Computed values

[DFT-r2SCAN] amorphous InGaO_x (In/Ga = 3/1), O atom (bonded to 2 In and 1 Ga; 2.90 Å from the defect) at interstitial H (charge +1; as a hydroxyl; nearest metals Ga at 2.5 Å, In at 2.7 Å, Ga at 2.9 Å, Ga at 3.2 Å and In at 3.2 Å) (remark: such values missed their lab check; a learned potential made the glass): nuclear quadrupole coupling constant C_Q of ¹⁷O = 4.93 MHz, EFG asymmetry parameter η = 0.56
[LAK on r2SCAN geometries] amorphous InZnO_x (In/Zn = 2/1), O atom (bonded to 3 In; 3.88 Å from the defect) at interstitial H (charge -1; as H on metal; nearest metals Zn at 1.6 Å, In at 2.1 Å, In at 3.1 Å, In at 3.6 Å and Zn at 3.6 Å) (remark: such values missed their lab check; a learned potential made the glass; usually not the lowest form at this charge; the sign means little, as η is near 1): nuclear quadrupole coupling constant C_Q of ¹⁷O = -4.20 MHz
[LAK on r2SCAN geometries] reduced-density amorphous InGaZnO4 (ρ = 5.24 g cm⁻³), O atom (bonded to 1 In, 1 Ga and 1 Zn; 2.99 Å from the defect) at interstitial H (charge -1; as a hydroxyl; nearest metals Zn at 2.4 Å, Zn at 2.4 Å, Ga at 2.6 Å, In at 2.9 Å and In at 3.5 Å) (remark: such values missed their lab check; a learned potential made the glass; it may ionize in a larger cell; metals trap two of the electrons, and in HSE06 such forms are almost never as stable as charge +1): nuclear quadrupole coupling constant C_Q of ¹⁷O = 3.98 MHz
[HSE06 on r2SCAN geometries] In-Ga-Zn oxide (amorphous, 1:1:4 metal atomic ratio), O atom (bonded to 4 Zn at 1.91 to 2.18 Å), quenched structure 4, no defects (remark: such values missed their lab check; a learned potential made the glass; the sign means little, as η is near 1): nuclear quadrupole coupling constant C_Q of ¹⁷O = 1.11 MHz
[HSE06 on r2SCAN geometries] In-Ga-Zn oxide (amorphous, 1:1:2 metal atomic ratio), O atom (bonded to 1 In, 1 Ga and 2 Zn; 2.65 Å from the defect) at an O vacancy (charge 0; the missing O was bonded to 1 In, 1 Ga and 1 Zn; nearest metals Ga at 1.4 Å, In at 1.8 Å, Zn at 2.4 Å, Zn at 3.2 Å and Zn at 3.3 Å) (remark: such values missed their lab check; a learned potential made the glass): nuclear quadrupole coupling constant C_Q of ¹⁷O = -3.51 MHz
[HSE06 on r2SCAN geometries] amorphous InGaO_x (In/Ga = 1/2), O atom (bonded to 2 In and 1 Ga; 3.67 Å from the defect) at interstitial H (charge -1; as a hydroxyl; nearest metals Ga at 2.5 Å, In at 2.6 Å, Ga at 2.6 Å, In at 2.8 Å and Ga at 2.9 Å) (remark: such values missed their lab check; a learned potential made the glass; metals trap two of the electrons, and in HSE06 such forms are almost never as stable as charge +1; includes a lasting rearrangement of the glass): nuclear quadrupole coupling constant C_Q of ¹⁷O = 5.02 MHz
[DFT-r2SCAN] In-Ga-Zn oxide (amorphous, 5:1:3 metal atomic ratio), O atom (bonded to 4 In at 2.10 to 2.23 Å), quenched structure 1, no defects (remark: such values missed their lab check; a learned potential made the glass): nuclear quadrupole coupling constant C_Q of ¹⁷O = 2.48 MHz, EFG asymmetry parameter η = 0.78
[LAK on r2SCAN geometries] amorphous In-Ga-Zn oxide (In:Ga:Zn = 4:2:3), O atom (bonded to 1 In, 2 Ga and 1 Zn at 1.96 to 2.40 Å), defect-free, quenched sample 5 (remark: such values missed their lab check; a learned potential made the glass): nuclear quadrupole coupling constant C_Q of ¹⁷O = -2.09 MHz
[DFT-r2SCAN] In-Ga-Zn oxide (amorphous, 2:1:1 metal atomic ratio), O atom (bonded to 4 In; 3.93 Å from the defect) at interstitial H (charge +1; as a hydroxyl; nearest metals In at 2.4 Å, In at 2.5 Å, Ga at 2.6 Å, In at 2.8 Å and In at 3.0 Å) (remark: such values missed their lab check; a learned potential made the glass; the sign means little, as η is near 1): nuclear quadrupole coupling constant C_Q of ¹⁷O = 1.91 MHz, EFG asymmetry parameter η = 0.93
[DFT-r2SCAN] In-Ga-Zn oxide (amorphous, 1:3:2 metal atomic ratio), O atom (bonded to 3 Ga; 3.25 Å from the defect) at interstitial H (charge -1; as H on metal; nearest metals Ga at 1.6 Å, Zn at 1.8 Å, Ga at 3.0 Å, Ga at 3.3 Å and Zn at 3.4 Å) (remark: such values missed their lab check; a learned potential made the glass; usually not the lowest form at this charge): nuclear quadrupole coupling constant C_Q of ¹⁷O = 3.93 MHz, EFG asymmetry parameter η = 0.89
[DFT-r2SCAN] In-Ga-Zn oxide (amorphous, 5:1:6 metal atomic ratio), O atom (bonded to 2 In and 2 Zn at 1.90 to 2.25 Å), quenched structure 4, no defects (remark: such values missed their lab check; a learned potential made the glass): nuclear quadrupole coupling constant C_Q of ¹⁷O = -2.60 MHz, EFG asymmetry parameter η = 0.66
[LAK on r2SCAN geometries] Ga2O3 in the amorphous phase, O atom (bonded to 3 Ga; 3.43 Å from the defect) at an O vacancy holding two H (charge +2; as one H on metal and a hydroxyl; the missing O was bonded to 3 Ga; nearest metals Ga at 1.8 Å, Ga at 1.9 Å, Ga at 2.2 Å, Ga at 2.8 Å and Ga at 2.9 Å) (remark: such values missed their lab check; a learned potential made the glass): nuclear quadrupole coupling constant C_Q of ¹⁷O = 4.85 MHz
[LAK on r2SCAN geometries] In-Ga-Zn oxide (amorphous, 1:2:1 metal atomic ratio), O atom (bonded to 1 In and 2 Ga; 3.19 Å from the defect) at interstitial H (charge +1; as a hydroxyl; nearest metals Ga at 2.4 Å, Ga at 2.4 Å, Ga at 2.7 Å, Ga at 2.8 Å and Ga at 3.2 Å) (remark: such values missed their lab check; a learned potential made the glass; includes a lasting rearrangement of the glass): nuclear quadrupole coupling constant C_Q of ¹⁷O = 5.00 MHz
[HSE06 on r2SCAN geometries] amorphous In-Ga-Zn oxide (In:Ga:Zn = 3:2:1), O atom (bonded to 2 In, 1 Ga and 1 Zn; to 1 In, 1 Ga and 1 Zn without the defect; 3.49 Å from the defect) at interstitial H (charge +1; as a hydroxyl; nearest metals Ga at 2.4 Å, Ga at 2.7 Å, In at 2.8 Å, Ga at 3.1 Å and Ga at 3.4 Å) (remark: such values missed their lab check; a learned potential made the glass): nuclear quadrupole coupling constant C_Q of ¹⁷O = -3.37 MHz
[LAK on r2SCAN geometries] In-Ga-Zn oxide (amorphous, 2:1:2 metal atomic ratio), O atom (bonded to 1 In and 2 Ga; 2.92 Å from the defect) at an O vacancy holding one H (charge +1; as H on metal; the missing O was bonded to 1 In, 1 Ga and 1 Zn; nearest metals Ga at 1.8 Å, Zn at 1.9 Å, In at 2.2 Å, In at 3.5 Å and Ga at 3.5 Å) (remark: such values missed their lab check; a learned potential made the glass): nuclear quadrupole coupling constant C_Q of ¹⁷O = -3.04 MHz